Calculated properties

Hf2FePtSb2 (space group #122) | PET-OMat-S (machine-learned potential) | incompressibility: 138 GPa
Fe2AgAl3 (space group #123), (1 1 0) face, slab thickness = 8.1 Å | DFT-r2SCAN (remark: doubtful: it includes the strain energy of another functional's geometry) | γ_surf: 1.6 J m-2
LiCeSn2 (space group #63), (0 0 1) face, slab thickness = 6.8 Å | DFT-PBEsol | magnetic moment per atom: 0.1 Bohr magnetons per atom
full-Heusler NbNi2Ga, Ta substitutional on Nb, 1 out of 8 | DFT-PBEsol | ΔE_sub: 0.0 eV
Ca2TiPd3Sb4 (space group #21), Sn substitutional on Sb (site 1 of 3), 1 out of 12 | DFT-PBEsol (remark: doubtful) | total magnetic moment per cell: 0.529 μ_B
stannite Cu2CdGeTe4, Mn substitutional on Cu, 1 out of 8 | DFT-PBEsol | ΔE_sub: 0.6 eV
BaSi4O9 (space group P-6c2), Zn substituting for Si (6-fold site), 1 in 8 | DFT-r2SCAN | total magnetic moment per cell: 2 μ_B | largest local magnetic moment (spin contribution): 0.243 μ_B
CaLaSe2 (space group #123), neutral Ca antisite on the La site, 32-atom simulation cell, with respect to the elemental phases | DFT-HSE06 (remark: doubtful: it includes the strain energy of another functional's geometry) | formation energy: -0.1 eV
RuCo4Cu9 (space group #187), Rh substitutional on Co (site 1 of 2), 25% Rh-doped | DFT-PBEsol | density of states N(E) averaged over approximately EF ± 0.4 eV: 0.862 states/eV per atom | electron spin polarization in an energy window around EF: -35.30 % | total magnetic moment per cell: 4.845 μ_B | largest local magnetic moment (spin contribution): 1.657 μ_B
AgCuS (space group Pnma) | DFT (LDA) (remark: doubtful: it includes the strain energy of another functional's geometry) | ΔEf: -0.1 eV per atom
ScAg2Zn (space group #63), (0 0 1) face, slab thickness = 4.6 Å | DFT-r2SCAN | density of states N(E) averaged over approximately EF ± 0.2 eV: 0.624 states/eV per atom
ZrNbW4 (space group #216), neutral Nb antisite on the W site, supercell size: 24 atoms | DFT-r2SCAN | density of states N(E) averaged over approximately EF ± 0.4 eV: 0.476 states/eV per atom
Mg2Ga2Al3 (space group C2/m), (001) surface, 13.3 Å film | DFT-HSE06 | workfunction: 4.2 eV
SrLaCoH6 (space group #216), (1 1 0) face, slab thickness = 5.1 Å | PBEsol+SOC | density of states N(E) averaged over approximately EF ± 0.2 eV: 0.354 states/eV per atom | largest local magnetic moment (spin contribution): 0.103 μ_B | maximum absolute m_orb over all atomic sites: 0.005 μ_B
La2PdNiCu (space group #11) | PET-OMat-S (machine-learned potential) | Voigt–Reuss–Hill shear modulus: 13.68 GPa | VRH-averaged elastic modulus E: 37.91 GPa | ν (Hill average): 0.385 | longitudinal sound speed in the polycrystalline material: 3.084 km/s | vt (polycrystal): 1.333 km/s | θD from the mean sound velocity: 160.4 K
RbTiSe2 (space group C2/c), (001) surface, 5.5 Å film | DFT-r2SCAN | magnetic moment per atom: 0.2 Bohr magnetons per atom